At the level of a mean-field microkinetic model on optB88-vdW//rev-vdW-DF2 (worse than guessing on published processes), MeCpPtMe3/N2O thermal ALD of Pt on Pt(111) (doses: 10 Pa for 2 s then 100 Pa for 10 s, with 5 s purges) (remark: this model missed its lab check; the model has no sink for the precursor's carbon, so any that stays limits growth; self-limited growth, with solid C favoured) shows a net areal density of Pt atoms added per cycle at 300 °C of 1.6 atoms/nm².